Ru substituting for Ir at the Σ3 (112)[11̄0] symmetric tilt grain boundary in IrAl with the CsCl structure (one solute per 0.88 nm² of boundary area) was studied in RPBE (remark: not checked against measurements), where its E_seg at the most stable segregation site, relative to a substitutional site in bulk IrAl (negative if bound) equals 0.17 eV.